Relaxed structures from a DFT study of the reaction N2H4 → NH2* + NH2* (dissociative adsorption) on bare Re(0001)

They can include metastable forms and reference structures, such as a clean host or a free molecule. Learned potentials proposed many of the starting structures, and made any amorphous part.

A slab (H4N2Re64), relaxed in r2SCAN+rVV10 with the first 32 atoms held:
70
Lattice="11.006 0 0 -5.503 9.5315 0 0 0 22.5" pbc="T T F"
Re 0 1.589 6
Re 2.752 1.589 6
Re 5.503 1.589 6
Re 8.255 1.589 6
Re -1.376 3.971 6
Re 1.376 3.971 6
Re 4.127 3.971 6
Re 6.879 3.971 6
Re -2.752 6.354 6
Re 0 6.354 6
Re 2.752 6.354 6
Re 5.503 6.354 6
Re -4.127 8.737 6
Re -1.376 8.737 6
Re 1.376 8.737 6
Re 4.127 8.737 6
Re 1.376 0.794 8.226
Re 4.127 0.794 8.226
Re 6.879 0.794 8.226
Re 9.63 0.794 8.226
Re 0 3.177 8.226
Re 2.752 3.177 8.226
Re 5.503 3.177 8.226
Re 8.255 3.177 8.226
Re -1.376 5.56 8.226
Re 1.376 5.56 8.226
Re 4.127 5.56 8.226
Re 6.879 5.56 8.226
Re -2.752 7.943 8.226
Re 0 7.943 8.226
Re 2.752 7.943 8.226
Re 5.503 7.943 8.226
Re -0.009 1.59 10.508
Re 2.762 1.595 10.546
Re 5.496 1.579 10.523
Re 8.255 1.588 10.517
Re -1.378 3.971 10.519
Re 1.379 3.973 10.518
Re 4.115 3.97 10.524
Re 6.883 3.974 10.51
Re -2.753 6.352 10.519
Re 0 6.353 10.509
Re 2.749 6.355 10.522
Re 5.503 6.355 10.517
Re -4.131 8.729 10.507
Re -1.373 8.74 10.519
Re 1.376 8.735 10.522
Re 4.126 8.737 10.523
Re 1.335 0.772 12.574
Re 6.887 0.798 12.604
Re 9.623 0.791 12.617
Re -0.01 3.172 12.606
Re 5.547 3.202 12.576
Re 8.261 3.175 12.619
Re -1.366 5.565 12.61
Re 1.376 5.558 12.61
Re 4.135 5.565 12.604
Re 6.88 5.566 12.62
Re -2.762 7.935 12.604
Re -0.002 7.942 12.607
Re 2.746 7.939 12.613
Re 5.497 7.939 12.617
Re 4.123 0.804 12.682
Re 2.757 3.167 12.684
N 3.767 1.318 14.859
N 3.069 2.62 14.861
H 3.16 0.625 15.293
H 3.656 3.305 15.333
H 4.619 1.39 15.413
H 2.197 2.531 15.38

A slab (H4N2Re64), relaxed in r2SCAN+rVV10 with the first 32 atoms held:
70
Lattice="11.006 0 0 -5.503 9.5315 0 0 0 22.5" pbc="T T F"
Re 0 1.589 6
Re 2.752 1.589 6
Re 5.503 1.589 6
Re 8.254 1.589 6
Re -1.376 3.971 6
Re 1.376 3.971 6
Re 4.127 3.971 6
Re 6.879 3.971 6
Re -2.752 6.354 6
Re 0 6.354 6
Re 2.752 6.354 6
Re 5.503 6.354 6
Re -4.127 8.737 6
Re -1.376 8.737 6
Re 1.376 8.737 6
Re 4.127 8.737 6
Re 1.376 0.794 8.226
Re 4.127 0.794 8.226
Re 6.879 0.794 8.226
Re 9.63 0.794 8.226
Re 0 3.177 8.226
Re 2.752 3.177 8.226
Re 5.503 3.177 8.226
Re 8.254 3.177 8.226
Re -1.376 5.56 8.226
Re 1.376 5.56 8.226
Re 4.127 5.56 8.226
Re 6.879 5.56 8.226
Re -2.752 7.943 8.226
Re 0 7.943 8.226
Re 2.752 7.943 8.226
Re 5.503 7.943 8.226
Re -0.008 1.589 10.508
Re 2.763 1.594 10.547
Re 5.498 1.579 10.52
Re 8.256 1.588 10.516
Re -1.377 3.97 10.518
Re 1.379 3.972 10.518
Re 4.114 3.968 10.526
Re 6.883 3.973 10.509
Re -2.752 6.353 10.52
Re 0 6.353 10.508
Re 2.749 6.355 10.521
Re 5.503 6.355 10.517
Re -4.13 8.729 10.505
Re -1.372 8.741 10.519
Re 1.377 8.735 10.522
Re 4.126 8.736 10.523
Re 1.334 0.776 12.573
Re 6.885 0.797 12.604
Re 9.622 0.791 12.616
Re -0.008 3.172 12.606
Re 5.546 3.203 12.574
Re 8.262 3.175 12.618
Re -1.364 5.563 12.609
Re 1.379 5.557 12.609
Re 4.136 5.566 12.605
Re 6.88 5.565 12.62
Re -2.763 7.934 12.603
Re -0.002 7.939 12.606
Re 2.746 7.939 12.613
Re 5.498 7.94 12.616
Re 4.127 0.803 12.681
Re 2.755 3.165 12.69
N 3.697 1.276 14.861
N 3.154 2.642 14.87
H 2.947 0.644 15.138
H 3.895 3.268 15.179
H 4.457 1.191 15.535
H 2.376 2.709 15.525

A slab (H4N2Re64), relaxed in r2SCAN+rVV10 with the first 32 atoms held:
70
Lattice="11.006 0 0 -5.503 9.5315 0 0 0 22.5" pbc="T T F"
Re 0 1.589 6
Re 2.752 1.589 6
Re 5.503 1.589 6
Re 8.255 1.589 6
Re -1.376 3.971 6
Re 1.376 3.971 6
Re 4.127 3.971 6
Re 6.879 3.971 6
Re -2.752 6.354 6
Re 0 6.354 6
Re 2.752 6.354 6
Re 5.503 6.354 6
Re -4.127 8.737 6
Re -1.376 8.737 6
Re 1.376 8.737 6
Re 4.127 8.737 6
Re 1.376 0.794 8.226
Re 4.127 0.794 8.226
Re 6.879 0.794 8.226
Re 9.63 0.794 8.226
Re 0 3.177 8.226
Re 2.752 3.177 8.226
Re 5.503 3.177 8.226
Re 8.255 3.177 8.226
Re -1.376 5.56 8.226
Re 1.376 5.56 8.226
Re 4.127 5.56 8.226
Re 6.879 5.56 8.226
Re -2.752 7.943 8.226
Re 0 7.943 8.226
Re 2.752 7.943 8.226
Re 5.503 7.943 8.226
Re -0.002 1.595 10.491
Re 8.257 1.595 10.491
Re -1.376 3.975 10.52
Re 1.374 3.977 10.506
Re 4.127 3.99 10.488
Re 6.88 3.977 10.507
Re -2.75 6.358 10.513
Re -0.001 6.358 10.513
Re 2.749 6.358 10.515
Re 5.505 6.358 10.515
Re 4.127 8.734 10.507
Re -4.129 8.751 10.52
Re -1.376 8.761 10.542
Re 1.377 8.751 10.52
Re 2.752 1.576 10.573
Re 5.503 1.576 10.573
Re 9.63 0.816 12.571
Re 0.009 3.165 12.605
Re 2.771 3.222 12.574
Re 5.484 3.222 12.575
Re 8.245 3.164 12.605
Re -1.376 5.545 12.619
Re 1.387 5.56 12.613
Re 4.127 5.585 12.597
Re 6.868 5.56 12.613
Re -2.749 7.891 12.57
Re -0.003 7.891 12.57
Re 2.75 7.964 12.598
Re 5.504 7.965 12.598
Re 1.399 0.781 12.713
Re 6.854 0.782 12.713
Re 4.128 0.737 12.906
N 2.618 0.792 14.448
N 5.636 0.788 14.449
H 2.604 1.61 15.048
H 5.649 1.605 15.05
H -2.931 9.505 15.046
H 0.179 9.5 15.046

A slab (H4N2Re64), relaxed in r2SCAN+rVV10 with the first 32 atoms held:
70
Lattice="11.006 0 0 -5.503 9.5315 0 0 0 22.5" pbc="T T F"
Re 0 1.589 6
Re 2.752 1.589 6
Re 5.503 1.589 6
Re 8.254 1.589 6
Re -1.376 3.971 6
Re 1.376 3.971 6
Re 4.127 3.971 6
Re 6.879 3.971 6
Re -2.752 6.354 6
Re 0 6.354 6
Re 2.752 6.354 6
Re 5.503 6.354 6
Re -4.127 8.737 6
Re -1.376 8.737 6
Re 1.376 8.737 6
Re 4.127 8.737 6
Re 1.376 0.794 8.226
Re 4.127 0.794 8.226
Re 6.879 0.794 8.226
Re 9.63 0.794 8.226
Re 0 3.177 8.226
Re 2.752 3.177 8.226
Re 5.503 3.177 8.226
Re 8.254 3.177 8.226
Re -1.376 5.56 8.226
Re 1.376 5.56 8.226
Re 4.127 5.56 8.226
Re 6.879 5.56 8.226
Re -2.752 7.943 8.226
Re 0 7.943 8.226
Re 2.752 7.943 8.226
Re 5.503 7.943 8.226
Re -0.006 1.587 10.506
Re 5.482 1.576 10.541
Re 8.251 1.587 10.513
Re -1.379 3.969 10.52
Re 1.369 3.97 10.49
Re 4.115 3.965 10.52
Re 6.877 3.968 10.513
Re -0.004 6.349 10.49
Re -2.756 6.35 10.506
Re 2.754 6.355 10.507
Re 5.502 6.351 10.515
Re -4.144 8.728 10.488
Re 1.364 8.729 10.519
Re 4.124 8.738 10.515
Re 2.763 1.594 10.572
Re -1.365 8.744 10.574
Re 1.347 0.755 12.575
Re 6.922 0.822 12.569
Re 9.636 0.785 12.614
Re 0.017 3.176 12.605
Re 5.55 3.2 12.569
Re 8.268 3.184 12.62
Re 1.357 5.549 12.571
Re 4.11 5.549 12.598
Re -1.369 5.574 12.603
Re 6.872 5.569 12.615
Re -2.799 7.936 12.574
Re 2.733 7.933 12.597
Re 5.482 7.93 12.599
Re 2.775 3.162 12.712
Re 0 7.968 12.714
Re 4.177 0.823 12.906
N 3.38 2.104 14.448
N -0.619 9.02 14.447
H 4.067 2.554 15.044
H -1.32 8.599 15.049
H 0.114 9.389 15.045
H 2.665 1.708 15.05
